Simulation summary

crystal & symmetry & system & method & result \\
\hline
Ga4Al2PBi5 & R3 & - & EV93 & density of states within about 0.4 eV of the Fermi level 0.065 states/eV per atom \\
Nb2CrPt9 & P4/mmm & neutral Pt vacancy (site 2 of 4), 24-atom cell & optPBE-vdW & density of states within about 0.4 eV of the Fermi level 0.664 states/eV per atom; spin polarisation near the Fermi level 34.17 %; net spin moment of the cell 8.172 μB; largest spin moment on one atom 3.352 μB \\
Ti3Ir2NiAl3 & P-62m & neutral Ti vacancy, 27-atom cell & r2SCAN & density of states within about 0.4 eV of the Fermi level 0.529 states/eV per atom \\
tungsten molybdenum chromium nitride (W3Mo3Cr2N8) & P3m1 & - & HSE12 & density of states within about 0.4 eV of the Fermi level 0.263 states/eV per atom \\